First-principles data

Task: estimate the PBE0-D3(BJ)//ωB97X-D3(BJ) result for the reaction TaOCl3(g) + e⁻ → TaOCl2⁺(g) + Cl(g) + 2e⁻ (remark: not checked against measurements).
Answer: thermodynamic threshold energy at 0 K 13.50 eV

Task: estimate the GGA-PBEsol result for polar orthorhombic (Pca21) Hf0.5Zr0.5O2 with Sc on 12.5% of the cation sites and compensating vacancies on 3.12% of the O sites (stress-free, one quasi-random Hf14Zr14Sc4O62 cell) (remark: not checked against measurements).
Answer: cell length a 5.209 Å, lattice parameter b 5.038 Å and unit-cell parameter c 5.076 Å

Task: estimate the HSE result for interstitial H near the interface of HfO2 on Si(001) (7.9 Å into the Si from interface 2, the lower (001) face of Si against HfO2, bonded to 2 Si at charge +1, bonded to 1 Si at charge -1) (remark: one site in one model; a metastable level; its depth differs with its charge; this method missed its lab check; includes rebonding).
Answer: E − E_v of Si for the vertical 0 → +1 transition 0.76 eV, lattice relaxation energy following the vertical 0 → +1 transition 0.14 eV and ΔQ = (Σ m_i ΔR_i²)^½ between charge states +1 and 0 7.6 amu^½ Å

Task: estimate the CCSD(T)-corrected RPA+rSE//r2SCAN+rVV10 result for aniline adsorbed on β-Si3N4(0001) with 6.0 NH2 and 6.0 NH per nm² (coverage 0.67 per nm², intact) (remark: not checked against measurements).
Answer: adsorption energy, defined as E(adsorbate/surface) − E(surface) − E(free adsorbate) -0.56 eV

Q: What does ωB97X-D3(BJ) give for gaseous BCl2(NCO)⁻ (doublet, anion of: dichloro(isocyanato)borane)?
A: The E_ZPE is 0.506 eV, the min. harmonic vib. freq. is 28 cm^-1 and the highest harmonic vibrational frequency is 2404 cm^-1.

Task: estimate the r2SCAN-D4//ωB97X-D3(BJ) result for gaseous Ta(NH2) (name: amidotantalum) (remark: the singlet is spin-contaminated, so the true gap is probably about twice this).
Answer: E(singlet) − E(triplet) 0.32 eV

Task: estimate the r2SCAN+rVV10//rev-vdW-DF2 result for the reaction Ti(NH3)Cl* → TiCl* + NH3* on N/Ti-terminated TiN(100) (remark: the same calculation in rev-vdW-DF2 missed its lab check).
Answer: activation energy (E_a) relative to the adsorbed reactant state 0.44 eV

Task: estimate the r²SCAN result for Al_{Zr} in orthorhombic ZrSi2 [Cmcm, no. 63].
Answer: point-defect relaxation volume from a 216-site supercell calculation -0.9 Å^3, minimum interatomic distance between the defect atom and Si 2.62 Å, off-center displacement of the Al defect atom 0.30 Å and Bader net charge of the aluminum atom forming the defect 1.80 e

Q: What does r2SCAN+rVV10 give for a free-standing (011) slab of monoclinic (P21/c) HfO2 with 8 cation layers (with 5 H2O taken up on each face per 37 Å² cell) (remark: not checked against measurements)?
A: The layer-averaged cation Bader charge (cation layer 1 from the surface, mean of top and bottom) is 2.68 e, the layer-averaged cation Bader charge (cation layer 2 from the surface, mean of top and bottom) is 2.65 e, the layer-averaged cation Bader charge (cation layer 3 from the surface, mean of top and bottom) is 2.65 e and the layer-averaged cation Bader charge (cation layer 4 from the surface, mean of top and bottom) is 2.65 e.

Task: estimate the r2SCAN-D4//ωB97X-D3(BJ) result for the gas-phase dissociative electron attachment e⁻ + P(NMe2)3 → P(NMe2)2 + NMe2⁻ (remark: not checked against measurements).
Answer: thermodynamic threshold energy at 0 K 2.19 eV

Q: What does HSE give for Fe_{Zr} in baddeleyite (ZrO2) (charge +1, spin 5/2, about C1 symmetry, nucleus: O with 1 Fe at 2.22 Å and 2 Zr at 2.25 to 2.28 Å, 2.22 Å from the atom with the most spin)?
A: The spin-up minus spin-down p occupation in the atom's PAW sphere is 0.757 electrons.

Task: estimate the r²SCAN result for an In atom (bonded to 5 O; 3.90 Å from the defect) at an O vacancy (charge +2; the missing O was bonded to 1 In, 1 Ga and 1 Zn; nearest metals Zn at 2.4 Å, Ga at 2.7 Å, In at 2.8 Å, Zn at 3.2 Å and Zn at 3.3 Å) in amorphous indium gallium zinc oxide with an atomic ratio of In:Ga:Zn = 5:1:6 (remark: such values missed their lab check, which had only other elements; a learned potential made the glass).
Answer: C_Q(¹¹⁵In) -258 MHz and η_Q 0.61